Simulation summary

Within AM05, a neutral Ta-on-Au antisite in Ta3Au (P4/mmm) (32-atom cell) is found to have a density of states within about 0.4 eV of the Fermi level of 0.876 states/eV per atom.

Sr4In2Au6Sn7Ge (I-42m) was studied in DFT-r2SCAN, where its volume equals 25 Å³/atom.

A neutral Zn vacancy defect (Vac_Zn) (4-fold site) in Ba2Pd4Zn3Ga (P-4m2) (supercell of 30 atoms) was studied in DFT-r2SCAN, where its density of states within about 0.4 eV of the Fermi level equals 0.420 states/eV per atom.

A neutral O vacancy in CuCo2O4 (Fd-3m) (28-atom cell, from the pure elements) was studied in DFT-PBEsol (remark: doubtful), where its formation energy equals 3.2 eV.

Within DFT-r2SCAN, the (10-10) surface of ThPtIn (P-62m) (13.0 Å film) is found to have a surface energy of 1.5 J/m2.

Within DFT-PBEsol, a neutral Si vacancy defect (Vac_Si) (site 3 of 4) in W3Ti5Si8 (Pmm2) (32-atom supercell, referenced to the pure elements) is found to have a formation energy of 3.0 eV.

A (10-10)-oriented surface of HfCoAl (P-62m) (film 5.9 angstroms in thickness) was studied in DFT-HSE06, where its work function equals 3.5 eV.

Within r2SCAN+rVV10, the (10-11) surface of HfCo2P2 (P-3m1) (13.9 Å film) is found to have a density of states within about 0.2 eV of the Fermi level of 0.823 states/eV per atom.

Ru at the Hf position (Ru_Hf) in Hf2Ge (I4/mcm) (1 in every 16 substituted) was studied in OFR2, where its density of states within about 0.4 eV of the Fermi level equals 0.500 states/eV per atom.

Ga at the Co position (Ga_Co) (site 4 of 4) in Co7Cu (R-3m) (14.3% Ga substitution) was studied in r2SCAN+rVV10, where its density of states within about 0.4 eV of the Fermi level equals 0.655 states/eV per atom, its spin polarisation near the Fermi level equals -59.18 %, its net spin moment of the cell equals 11.04 μB and its largest spin moment on one atom equals 1.986 μB.

A (101)-oriented surface of Pd5Ni (P4/mmm) (film 10.6 angstroms in thickness) was studied in DFT-r2SCAN, where its work function equals 4.7 eV.

A neutral Te-on-Se antisite in SnGeSeTe (R3m) (28-atom cell) was studied in HSE06@PBE, where its theoretical widest gap near the Fermi level equals 0.654 eV and its theoretical gap between filled and empty levels equals 0.654 eV.